Computed values

Compound & Symmetry & Method & Magnetic moment [μB per atom] \\
\hline
L11 PtAg & R-3m & DFT (r2SCAN) & 0.00 \\
silver metavanadate (AgVO$_3$) & Pm & r²SCAN+U & 0.00 \\
CuCoO$_2$ & P6$_3$/mmc & r²SCAN+U & 0.00 \\
AgAuSiSe$_3$ & Cc & DFT (r2SCAN) & 0.00 \\